Calculations on tetragonal VTaC2 (space group P4/mmm) with GGA-PBE yield an E_form of -0.53 eV/atom. With PBE+D3, we obtain for CuPt-ordered In0.5Ga0.5As (remark: doubtful: it includes the strain energy of another functional's geometry) an E_form of -0.28 eV/atom. Calculations on orthorhombic IrTiSi2 (space group Pmc2_1) with vdW-DF-cx (remark: doubtful: it includes the strain energy of another functional's geometry) yield an E_form of -0.55 eV/atom. With PBEsol+D3(BJ), we obtain for Na2Be2O3 (space group P21/c) (remark: doubtful: it includes the strain energy of another functional's geometry) an E_form of -2.21 eV/atom. Calculations on cubic Co8FeSe8 (space group Fm-3m) with r²SCAN (remark: doubtful: it includes the strain energy of another functional's geometry) yield an E_form of -0.16 eV/atom. With PET-OMAD-S (machine-learned potential), we obtain for HP3-SiS2 an E_form of -0.66 eV/atom. In the lab, SiS2 (Ibam) shows a formation enthalpy of -250.6 kJ/mol (298 K). With GGA-PBE, we obtain for monoclinic Na3I2Cl (space group C2/c) (remark: doubtful: it includes the strain energy of another functional's geometry) an E_form of -1.51 eV/atom. Calculations on monoclinic ordered Ga0.5Al0.5N (space group Cm) with revPBE+D3 (remark: doubtful: it includes the strain energy of another functional's geometry) yield an E_form of -1.07 eV/atom. With r2SCAN+D3(BJ)-ATM, we obtain for orthorhombic WTiGe2Si2 (space group F222) an E_form of -0.24 eV/atom. With PBE+D3(BJ), we obtain for a two-dimensional structure of monoclinic Bi2Sb2S3Te3 (space group Cm) (number of layers: 1) an E_form of -0.19 eV/atom. Calculations on rhombohedral ordered Ga0.25Al0.75Sb (space group R3m) with PET-MAD-S 1.6+D3(BJ) (machine-learned potential) yield an E_form of -0.22 eV/atom. Calculations on wurtzite LiBr (space group P63mc) with GGA-PBEsol yield an E_form of -1.66 eV/atom. As measured, LiBr (NaCl type, Fm-3m) has a formation enthalpy of -83.9 kcal/mol, or -1.82 eV/atom (298 K).